First-principles data

According to ωB97X-D3(BJ), gaseous PdCp⁺ (triplet, cation of: (cyclopentadienyl)palladium) has a shortest centre–ligand Pd–C bond distance of 2.290 Å and a maximum Pd–C distance (central atom to ligand) of 2.296 Å.
At the ωB97X-D3(BJ) level, gaseous PdCp(allyl)⁻ (doublet, rearranged, anion of: (allyl)(cyclopentadienyl)palladium) shows a minimum interatomic separation between Pd and C of 2.128 Å.